on Ru(101̄1), the step Ru(cyclo-CH₂CHCHCHCHCH)(C₆H₆)(a) → Ru(C₆H₆)(a) + cyclo-CH₂CHCHCHCHCH(a) | harmonic transition-state theory on RPBE//rev-vdW-DF2 | log10 of the forward rate coefficient in s⁻¹ at 200 °C: 9.4 | log10 of the forward rate coefficient in s⁻¹ at 300 °C: 10.1 | log10 of the forward rate coefficient in s⁻¹ at 400 °C: 10.5 | log10 of the reverse rate constant in s⁻¹ at 300 °C, per site at unit coverages: 9.2
amorphous In-Ga-Zn oxide (In:Ga:Zn = 3:2:1), O atom (bonded to 2 In, 1 Ga and 1 Zn; 3.56 Å from the defect) at interstitial H (charge -1; as a hydroxyl; nearest metals Ga at 2.3 Å, Zn at 2.5 Å, Ga at 2.6 Å, In at 2.8 Å and In at 2.8 Å) | r²SCAN (remark: such values missed their lab check; a learned potential made the glass; metals trap two of the electrons, and in HSE06 such forms are almost never as stable as charge +1; includes a lasting rearrangement of the glass) | ¹⁷O quadrupolar coupling constant C_Q: -1.62 MHz | quadrupolar asymmetry: 0.77
Cl-terminated Ge(100)-(2×1) (one Cl per dimer atom), etch step (*Ge)2(*GeCl)GeCl + MeOH(g) → (*Ge)2(*GeCl)Ge(OCH3) + HCl(g) (MeOH replacing Cl), periodic slab with a lateral area of 1.28 nm² | transition-state theory on rev-vdW-DF2//r2SCAN+rVV10 (remark: r2SCAN+rVV10 missed its lab check on barriers; the products lie above the transition state; the saddle may be that of another motion) | log10(r/s⁻¹) for barrier crossing per vacant site from the gas at 1 Torr and 25 °C: -3.8 | log10(r/s⁻¹) for barrier crossing per vacant site from the gas at 1 Torr and 250 °C: -1.7 | log10(r/s⁻¹) for barrier crossing per vacant site from the gas at 1 Torr and 600 °C: -0.4 | log₁₀[k(25 °C)/s⁻¹] for reaction from the adsorbed complex: 2.1 | log₁₀[k(250 °C)/s⁻¹] for reaction from the adsorbed complex: 6.4 | log₁₀[k(600 °C)/s⁻¹] for reaction from the adsorbed complex: 8.7
α-quartz silica (space group P3₂21, no. 154), B-S pair (B_Si–S_O), charge 0, C1 symmetry, local vibrational mode: the highest of 4, mainly a stretch of O-B | PBEsol at r2SCAN's lattice (remark: its lab check passed, but had no case like this) | harmonic vibrational frequency: 1227 cm-1
amorphous InGaZnO₄ with a low mass density of 5.53 g cm⁻³, Ga atom (bonded to 4 O; 3.89 Å from the defect) at interstitial H (charge +1; as a hydroxyl; nearest metals Zn at 2.5 Å, Ga at 2.7 Å, In at 2.8 Å, Zn at 2.9 Å and Zn at 3.0 Å) | LAK on r2SCAN geometries (remark: such values missed their lab check; a learned potential made the glass) | nuclear quadrupole coupling constant C_Q of ⁷¹Ga: -18.4 MHz
2,2,6,6-tetramethyl-3,5-heptanedione (enol) adsorbed on Mo(110), with half a layer of O in threefold hollows (2×1), intact molecule, surface coverage 0.55 nm^-2 | vdW-DF2 (remark: at best metastable, as a reacted form is lower in r2SCAN+rVV10) | shortest O_ads–Mo_surf bond distance: 2.39 Å
antipolar o-phase of HfO₂ with space group P 2_1/b 2_1/c 2_1/a (Pbca), epitaxial constraint: polar phase (111), biaxial strain +2%, orientation chosen by lowest energy for this phase | r²SCAN (remark: not checked against measurements) | minimum pseudocubic lattice parameter: 5.060 Å | length of the middle pseudocubic axis: 5.100 Å | long-axis lattice parameter of the pseudocubic cell: 5.278 Å
unsupported 6-cation-layer (001) slab cleaved from ferroelectric o-Hf₀.₅Zr₀.₅O₂ (Pca21), polar along c, Hf and Zr ordered in alternate layers, positive face carrying 1 extra NH₂⁻ and negative face 1 extra H⁺ per 26 Å² | PBEsol on r2SCAN+rVV10 geometries (remark: not checked against measurements; rough, as the bare film leaves this phase) | reaction energy ΔE per +/− charge pair deposited on the surfaces of the adsorbate-free slab, with NH₃ as reactant (negative if downhill): -0.626 eV